Simulation summary

Q: What does r²SCAN+rVV10 on r²SCAN geometries give for interstitial Sc in amorphous InGaZnO4 (charge +3, Fermi level at mid-gap, mean over cells' lowest sites) (remark: not checked against measurements; a learned potential made the glass)?
A: The solution energy (against bulk Sc) is -8.13 eV and the solution energy (against a free Sc atom) is -12.32 eV.

Task: estimate the r²SCAN+rVV10 result for one CH4 molecule in hydrogenated amorphous silicon nitride (SiN:H) with 20% H (modelled as Si44N62H26) (at one cell's lowest site, centred 2.09 Å from the nearest atom of the undisturbed glass, closest contact H to H 1.94 Å) (remark: not checked against measurements; the glass is a bond-switching model).
Answer: solution energy (from the free gas, negative if bound) 0.39 eV and zero-point correction to the solution energy 0.13 eV

Q: What does DFT (r2SCAN) give for tungsten replacing nickel (WNi) in nickel monoaluminide (NiAl) (Pm-3m) (rich limits set by the pure elements or spontaneous vacancies, ignoring other compounds) (remark: not checked against measurements)?
A: The solution energy (Ni-rich, W from bulk W) is 2.69 eV and the solution energy (Al-rich, W from bulk W) is 1.63 eV.

Q: What does RPBE on r²SCAN geometries give for Co on Sc's site in Al3Sc (Pm-3m) (remark: not checked against measurements)?
A: The solution energy (against bulk Co and bulk Sc) is 1.99 eV.

Task: estimate the PBEsol on r²SCAN geometries result for interstitial manganese (Mn(i)) in dimolybdenum nitride (Mo2N) (I41/amd) (remark: not checked against measurements; the host's order may not be its lowest; the perfect host can distort, which makes this less sure; a lower, rearranged form of the interstitial may be missing).
Answer: solution energy (against bulk Mn) 4.04 eV

Q: What does optB86b-vdW on r²SCAN geometries give for germanium replacing molybdenum (GeMo) in moly disilicide (MoSi2) (I4/mmm) (remark: not checked against measurements; may not be converged with the cell's size)?
A: The solution energy (against bulk Ge and bulk Mo) is 5.44 eV.

Task: estimate the DD-PBE0 on r²SCAN geometries result for an extra Sn atom in amorphous AlN (charge +4, Fermi level at mid-gap, mean over cells' lowest sites) (remark: not checked against measurements; a learned potential made the glass).
Answer: solution energy (against a free Sn atom) 1.17 eV

Q: What does r²SCAN+rVV10 on rescaled r²SCAN geometries give for one B atom captured by the C monovacancy in Ti2AlC (P63/mmc) (B next to 6 Ti, including the vacancy's formation, B taken from B2H6 with release of H2, removed C referred to the pure element) (remark: not checked against measurements)?
A: The solution energy (without zero-point energy) is 1.62 eV and the solution energy (with zero-point energy from r2SCAN) is 1.30 eV.

Task: estimate the RPBE on r²SCAN geometries result for Mo on Ti's site in TiB2 (P6/mmm) (rich limits set by the pure elements or spontaneous vacancies, ignoring other compounds) (remark: not checked against measurements; may not be converged with the cell's size).
Answer: solution energy (Ti-rich, Mo from bulk Mo) 1.77 eV and solution energy (B-rich, Mo from bulk Mo) -1.33 eV

Q: What does PBEsol on r²SCAN geometries give for an extra Ca atom in amorphous Si3N4 (charge 0, mean over cells' lowest sites) (remark: not checked against measurements; a learned potential made the glass; the guest binds to a flaw of the glass in some cells)?
A: The solution energy (against bulk Ca) is -2.02 eV and the solution energy (against a free Ca atom) is -4.12 eV.

Task: estimate the r²SCAN+rVV10 result for one triplet O2 molecule in HfSiO4 with an amorphous structure (at one cell's lowest site, centred 2.92 Å from the nearest atom of the undisturbed glass, closest contact O to O 2.89 Å) (remark: not checked against measurements; a learned potential made the glass; the search can miss sites where the gas takes an electron or reacts).
Answer: solution energy (from the free gas, negative if bound) -0.36 eV and zero-point correction to the solution energy 0.03 eV

Task: estimate the r²SCAN+rVV10 on r²SCAN geometries result for an interstitial Zn atom in porous organosilicate glass (SiCOH) with two methyls per three Si atoms (charge +1, Fermi level at mid-gap, mean over cells' lowest sites) (remark: not checked against measurements; the glass is a bond-switching model).
Answer: solution energy (against bulk Zn) 2.47 eV and solution energy (against a free Zn atom) 0.78 eV

Q: What does DFT (r2SCAN) give for interstitial molybdenum (Mo(i)) in TiAlN2 (I41/amd) (an ordered alloy) (remark: not checked against measurements; it pushes an atom of Al off its site)?
A: The solution energy (against bulk Mo) is 9.95 eV.

Task: estimate the RPBE on r²SCAN geometries result for Mn on Si's site in TaSi2 (P6222) (remark: not checked against measurements).
Answer: solution energy (against bulk Mn and bulk Si) 0.93 eV

Q: What does rev-vdW-DF2 on r²SCAN+rVV10 geometries give for one He atom in reduced-density amorphous SiO2 (at one cell's lowest site, centred 3.08 Å from the nearest atom of the undisturbed glass, closest contact He to O 3.09 Å) (remark: not checked against measurements; the glass is a bond-switching model)?
A: The solution energy (from the free gas, negative if bound) is -0.04 eV.

Q: What does DD-PBE0 on r²SCAN geometries give for interstitial Ge in amorphous SiO2 (charge +3, Fermi level at mid-gap, mean over cells' lowest sites) (remark: not checked against measurements; a learned potential made the glass; charge or spin leaves the guest in some cells; this method may prefer other sites)?
A: The solution energy (against a free Ge atom) is 3.57 eV.

Q: What does DFT (r2SCAN) give for an extra Li atom in amorphous Ru50Ta50 (relaxed from the largest voids, mean over sites) (remark: not checked against measurements; a learned potential made the glass)?
A: The solution energy (against bulk Li) is 0.92 eV.

Task: estimate the r²SCAN+rVV10 on rescaled r²SCAN geometries result for the Br–vacancy complex in molybdenum (Mo) (Im-3m) (Br next to 14 Mo, including the vacancy's formation, Br taken from Br2 gas) (remark: not checked against measurements).
Answer: solution energy (without zero-point energy) 3.28 eV and solution energy (with zero-point energy from r2SCAN) 3.29 eV

Q: What does DFT (r2SCAN) give for interstitial Nb in amorphous TiN (relaxed from the largest voids, mean over sites) (remark: not checked against measurements; a learned potential made the glass; the glass settled further at some sites)?
A: The solution energy (against bulk Nb) is -0.23 eV.

Task: estimate the DFT (r2SCAN) result for Co interstitial in hydrogenated amorphous silicon carbonitride (a-SiCN:H, 39 at.% H) (charge +2, Fermi level at mid-gap, mean over cells' lowest sites) (remark: not checked against measurements; the glass is a bond-switching model; the glass settled further in some cells).
Answer: solution energy (against bulk Co) 4.20 eV and solution energy (against a free Co atom) -0.43 eV

Task: estimate the r²SCAN+rVV10 result for one H2 molecule in Al2SiO5 with an amorphous structure (at one cell's lowest site, centred 2.57 Å from the nearest atom of the undisturbed glass, closest contact H to O 2.38 Å) (remark: not checked against measurements; a learned potential made the glass).
Answer: solution energy (from the free gas, negative if bound) 0.03 eV and zero-point correction to the solution energy 0.11 eV

Task: estimate the r²SCAN+rVV10 result for one CO2 molecule in a-Si:H with 10 at.% H (H12Si108 model) (at one cell's lowest site, centred 2.36 Å from the nearest atom of the undisturbed glass, closest contact O to H 2.32 Å) (remark: not checked against measurements; a learned potential made the glass; for the intact gas, which may also react with the glass).
Answer: solution energy (from the free gas, negative if bound) -0.25 eV and zero-point correction to the solution energy 0.02 eV

Task: estimate the HSE06 on r²SCAN geometries result for an extra In atom in amorphous Si2N2O (charge +1, Fermi level at mid-gap, mean over cells' lowest sites) (remark: not checked against measurements; a learned potential made the glass).
Answer: solution energy (against a free In atom) -1.00 eV

Q: What does optB86b-vdW on r²SCAN geometries give for molybdenum replacing titanium (MoTi) in Ti2AlN (P63/mmc) (remark: not checked against measurements)?
A: The solution energy (against bulk Mo and bulk Ti) is 1.57 eV.